First-principles data

1L-GeS in the SnS-type phase, uniform polarization reversal at fixed lattice, s is the path length over all atoms by r2SCAN+rVV10 (remark: not checked against measurements) → E(s = 0.22 Å) − E(s = 0) 111.9 meV per 4-atom cell, E(s = 0.44 Å) − E(s = 0) 408.9 meV per 4-atom cell, E(s = 0.69 Å) − E(s = 0) 597.3 meV per 4-atom cell, E(s = 1.14 Å) − E(s = 0) 285.6 meV per 4-atom cell, E(s = 1.49 Å) − E(s = 0) 251.4 meV per 4-atom cell
gaseous PtCl4⁻, doublet, anion of: platinum tetrachloride by ωB97X-D3(BJ) → shortest Pt–Cl bond length (central atom to ligand) 2.231 Å, maximum centre-to-ligand Pt–Cl distance 2.311 Å, Cl-Pt-Cl bond angle (min.) 90 degrees, ∠(Cl–Pt–Cl)_max 180 degrees
isolated Fe⁰–Sr⁰ atom pair, lowest state identified, atoms colliding head-on, vs. initial relative kinetic energy by scalar-relativistic MP2 (remark: not checked against measurements) → classical turning point at 100 eV 1.003 Å, classical turning point at 3000 eV 0.4034 Å
Ti at the Al/TiN coincidence interface (Al(111) ∥ TiN(111), Ti-terminated), on the most loosely packed Al site, 0.90 nm²/solute, 13:12 matched surface cells, rotated 16.1°, TiN strained by -1.7%/-1.7% by r2SCAN (remark: not checked against measurements; an idealized interface, with no sites tried inside the TiN; may depend on the cell's size) → segregation energy from substitutional solution in bulk aluminum (negative when the solute is bound) 0.99 eV